Simulation summary

## Ti3Zn6SiGe2 (space group C2/m)
PBEsol results
density of states N(E) averaged over approximately E_F ± 0.4 eV: 0.363 states/eV per atom
Voigt–Reuss–Hill shear modulus: 76.30 GPa
VRH-averaged elastic modulus E: 189.8 GPa
largest normal-mode wavenumber at the simulation cell's Brillouin-zone center: 332.8 1/cm
energy relative to the composition-weighted average of TiZn2Si and TiZn2Ge in their P4/mmm forms: 1.529 meV per atom
polycrystalline Poisson's ratio ν (Hill average): 0.244

## Sb4Se3 (space group R-3m)
rMS-RPBEl results
density of states N(E) averaged over approximately E_F ± 0.4 eV: 0.118 states/eV per atom

## BaSrLa2Ag8 (space group Immm)
HSE06 results
density of states N(E) averaged over approximately E_F ± 0.4 eV: 0.553 states/eV per atom

## Ta2Ti4C3N3 (space group P3m1)
HSE06 results
density of states N(E) averaged over approximately E_F ± 0.4 eV: 0.240 states/eV per atom

## CrHfAs2 (space group P-3m1), +2% biaxial strain in the (0001) plane
HSEsol results
density of states N(E) averaged over approximately E_F ± 0.4 eV: 0.349 states/eV per atom
largest local magnetic moment (spin contribution): 3.333 μB
elastic strain energy: 8.649 meV per atom
mean biaxial stress (tension positive): 3.793 GPa

## Ti3Rh3Ni2B (space group P-62m)
r2SCAN results
density of states N(E) averaged over approximately E_F ± 0.4 eV: 0.431 states/eV per atom
largest normal-mode wavenumber at the simulation cell's Brillouin-zone center: 547.4 1/cm

## Co2HfSi2 (space group Fmmm)
HSE06 results
density of states N(E) averaged over approximately E_F ± 0.4 eV: 0.288 states/eV per atom

## Hf3Zr5Al4 (space group Cm)
HISS results
density of states N(E) averaged over approximately E_F ± 0.4 eV: 0.366 states/eV per atom
energy relative to the composition-weighted average of Zr2Al and Hf2Al in their P-62m forms: -0.108 meV per atom

## MnVCo6Ga4 (space group C2/m)
LDA results
density of states N(E) averaged over approximately E_F ± 0.4 eV: 0.771 states/eV per atom
DOS spin polarization near E_F: 18.76 %
largest local magnetic moment (spin contribution): 2.857 μB

## SnPbC2Si8 (space group P1)
AM05 results
density of states N(E) averaged over approximately E_F ± 0.4 eV: 0.157 states/eV per atom

## Fe5CoAl3Si3 (space group Imm2)
LDA results
density of states N(E) averaged over approximately E_F ± 0.4 eV: 0.657 states/eV per atom

## Sc4Zr2In2ON (space group I4/mmm)
HSE06 results
density of states N(E) averaged over approximately E_F ± 0.4 eV: 0.527 states/eV per atom
Voigt–Reuss–Hill shear modulus: 63.03 GPa
VRH-averaged elastic modulus E: 160.9 GPa
largest normal-mode wavenumber at the simulation cell's Brillouin-zone center: 522.5 1/cm
energy relative to the composition-weighted average of Sc2ZrInO and Sc2ZrInN in their P4/mmm forms: -0.147 meV per atom
polycrystalline Poisson's ratio ν (Hill average): 0.277

## CuAl5 (space group C2/m)
PBEsol results
density of states N(E) averaged over approximately E_F ± 0.4 eV: 0.391 states/eV per atom
largest normal-mode wavenumber at the simulation cell's Brillouin-zone center: 332.3 1/cm

## ZrSiTe (space group P4/nmm)
HSEsol results
density of states N(E) averaged over approximately E_F ± 0.4 eV: 0.182 states/eV per atom

## D022 tantalum trialuminide (space group I4/mmm)
r²SCAN-L results
density of states N(E) averaged over approximately E_F ± 0.4 eV: 0.177 states/eV per atom

## Mo4Ag (space group P-1)
vdW-DF2 results
density of states N(E) averaged over approximately E_F ± 0.4 eV: 0.933 states/eV per atom

## In2Ga2N3As (space group Cm)
PBEsol results
density of states N(E) averaged over approximately E_F ± 0.4 eV: 0.123 states/eV per atom
Voigt–Reuss–Hill shear modulus: 44.12 GPa
VRH-averaged elastic modulus E: 116.5 GPa
polycrystalline Poisson's ratio ν (Hill average): 0.321
empirically estimated Vickers hardness: 6.662 GPa
v_L (polycrystal): 5.130 km/s

## Ca5Cd (space group P4/mmm)
revTPSS results
density of states N(E) averaged over approximately E_F ± 0.4 eV: 1.004 states/eV per atom

## Cu2GaBO4 (space group I-4)
PBEsol results
density of states N(E) averaged over approximately E_F ± 0.4 eV: 0.632 states/eV per atom
largest normal-mode wavenumber at the simulation cell's Brillouin-zone center: 866.3 1/cm

## AgMgZn4 (space group P-6)
MS2 results
density of states N(E) averaged over approximately E_F ± 0.4 eV: 0.220 states/eV per atom

## LaRhGe3 (space group Fmm2)
PBEsol results
density of states N(E) averaged over approximately E_F ± 0.4 eV: 0.325 states/eV per atom

## CrMo2Co6Zn3 (space group Cmmm), using the CrMo2Ir6Zn3 cell parameters
BLYP results
density of states N(E) averaged over approximately E_F ± 0.4 eV: 1.159 states/eV per atom

## ZrTiAgCu (space group P4mm)
HSE06 results
density of states N(E) averaged over approximately E_F ± 0.4 eV: 0.473 states/eV per atom
largest normal-mode wavenumber at the simulation cell's Brillouin-zone center: 275.3 1/cm
energy relative to the composition-weighted average of Ti2AgCu and Zr2AgCu in their P4mm forms: 21.35 meV per atom

## CaMg2PdPt (space group Cmcm)
HSE06 results
density of states N(E) averaged over approximately E_F ± 0.4 eV: 0.300 states/eV per atom
energy relative to the composition-weighted average of CaMg2Pt2 and CaMg2Pd2 in their I4/mmm forms: -1.809 meV per atom

## Ti3V2WRh3Ga3 (space group Imm2)
LDA results
density of states N(E) averaged over approximately E_F ± 0.4 eV: 0.810 states/eV per atom
DOS spin polarization near E_F: -0.39 %
largest local magnetic moment (spin contribution): 2.078 μB

## LaCoAgSi2 (space group F222)
PBEsol results
density of states N(E) averaged over approximately E_F ± 0.4 eV: 0.678 states/eV per atom
DOS spin polarization near E_F: -34.06 %
largest normal-mode wavenumber at the simulation cell's Brillouin-zone center: 353.0 1/cm
largest local magnetic moment (spin contribution): 1.004 μB
energy relative to the composition-weighted average of LaAg2Si2 and LaCo2Si2 in their I4/mmm forms: 148.4 meV per atom

## Co2AgAl (space group Fmmm)
LDA results
density of states N(E) averaged over approximately E_F ± 0.4 eV: 1.386 states/eV per atom
DOS spin polarization near E_F: -69.55 %
largest local magnetic moment (spin contribution): 1.081 μB

## ZrMo4VN6 (space group R3)
LDA (VWN) results
density of states N(E) averaged over approximately E_F ± 0.4 eV: 0.572 states/eV per atom

## ordered ZrPtSe3.5Te0.5 (space group P3m1), +0.5% [1-100] uniaxial strain
r²SCAN+rVV10 results
density of states N(E) averaged over approximately E_F ± 0.4 eV: 0.195 states/eV per atom

## EuZn (space group P4/mmm)
HSE06 results
density of states N(E) averaged over approximately E_F ± 0.4 eV: 0.577 states/eV per atom
largest local magnetic moment (spin contribution): 7.017 μB

## BaAuSnGe2 (space group I4mm)
HSE06 results
density of states N(E) averaged over approximately E_F ± 0.4 eV: 0.235 states/eV per atom
energy relative to the composition-weighted average of BaAuSn3 and BaAuGe3 in their I4mm forms: 17.08 meV per atom

## PtGe2 (space group Fm-3m)
LDA results
remark: doubtful
density of states N(E) averaged over approximately E_F ± 0.4 eV: 0.396 states/eV per atom